Computed values

Task: estimate the HSE06+D3 result for a sheet of TeP2O6F2 (P-3) (2 layers).
Answer: calculated direct gap E_g,dir 5.270 eV